Simulation summary

* α-cristobalite SiO₂(101) surface with 4.9 single silanol groups per nm², Cl atom (in Cl2Sb; bonded to Sb; one of 2 alike) of the adsorbed product of the step O-H* + SbCl3 → O-SbCl2* + HCl, at a coverage of 0.61/nm²: HSE06 ΔSCF on r2SCAN+rVV10 geometries (remark: its lab check passed, but had no case like this; the product may have lower forms; less sure, as electrons probably drifted into a level that the hole pulls down) E_B(Cl 2p3/2) (adsorbate-free surface E_vac = 0, calibrated to one experimental line) 204.59 eV
* aminated m-HfO₂(001) (3.8 μ-NH₂ nm⁻², 3.8 μ-OH nm⁻²), Cl atom (bonded to Cl, and to N and Hf of the surface) of intact adsorbed Cl2, at a coverage of 0.95/nm²: HSE06 ΔSCF on r2SCAN+rVV10 geometries (remark: its lab check passed, but had no case like this; the surface is metastable, as it has a lower form; at best metastable, as a reacted form is lower; a bond of the surface opens; less sure, as electrons probably drifted into a level that the hole pulls down) E_B(Cl 2p3/2) (adsorbate-free surface E_vac = 0, calibrated to one experimental line) 204.51 eV